| Formula | System | Functional | Minimum adsorbate–surface Al–Cu distance [angstrom] | Shortest Al_ads–Al_surf distance [angstrom] | Minimum adsorbate–surface C–Al distance [angstrom] | Minimum adsorbate–surface O–Al distance [angstrom] | Minimum adsorbate–surface N–Al distance [angstrom] | Length of the longest C-C bond within the adsorbed species [angstrom] |
|---|---|---|---|---|---|---|---|---|
| Al(N(CH3)2)(acac) adsorbed on Al/Cu-terminated η2-CuAl(001) (axes b < c < a) | acac: acetylacetonate | rev-vdW-DF2 | 2.56 | 2.65 | 2.18 | 1.89 | 2.08 | 1.52 |